Computed values

orthorhombic RhNiTi₂Al₄ intermetallic (Imm2) by DFT-PBEsol => formation energy per atom -0.53 eV atom⁻¹
CsLiCdSe2 (Cm) by DFT (LDA) (remark: doubtful: it includes the strain energy of another functional's geometry) => formation energy per atom -1.03 eV atom⁻¹
tetragonal molybdenum nitride (Mo₂N) (P4₂/mnm) by DFT (r2SCAN) => formation energy per atom -0.24 eV atom⁻¹; vs observed: Mo2N (phase not stated): formation enthalpy -19.5 kcal/mol (298.15 K, combustion calorimetry)
Pd5S5O3 (Cm) by DFT (LDA) (remark: doubtful: it includes the strain energy of another functional's geometry) => formation energy per atom -0.44 eV atom⁻¹
orthorhombic Sc₃RhGaAl₂SnGe (Ima2) by DFT (r2SCAN) => formation energy per atom -0.83 eV atom⁻¹
hexagonal Ti₄AlCN₂ (P-6m2) by DFT-PBEsol => formation energy per atom -1.32 eV atom⁻¹
Ca4GaTaO8 (Cmmm) by DFT (r2SCAN) => formation energy per atom -3.06 eV atom⁻¹
rhombohedral C₄F₆ (R-3m) by HSE06+D3(BJ) (remark: doubtful: it includes the strain energy of another functional's geometry) => formation energy per atom -1.14 eV atom⁻¹
orthorhombic copper bismuth oxide (CuBiO₂) (Pma2) by DFT-PBEsol => formation energy per atom -0.75 eV atom⁻¹
cubic NbMnPtAl intermetallic (F-43m) by r2SCAN+rVV10 => formation energy per atom -0.41 eV atom⁻¹
HfV3CN2 (Imm2) by PET-OMAD-S (machine-learned potential) => formation energy per atom -1.01 eV atom⁻¹
rhombohedral CdBe₃S₃Te (R3m) by N12 => formation energy per atom -0.55 eV atom⁻¹
cubic tungsten silicide (WSi) (P2₁3) by DFT (r2SCAN) => formation energy per atom -0.16 eV atom⁻¹
orthorhombic molybdenum zirconium vanadium selenide (Mo₂ZrVSe₈) (Pmm2) by DFT (r2SCAN) (remark: doubtful: it includes the strain energy of another functional's geometry) => formation energy per atom -0.84 eV atom⁻¹
NbIrSi (P-62m) by OFR2 => formation energy per atom -0.77 eV atom⁻¹
hexagonal iron silver germanide (Fe₂Ag₃Ge) (P6₃/mmc) by SevenNet-l3i5 (machine-learned potential) => formation energy per atom 0.53 eV atom⁻¹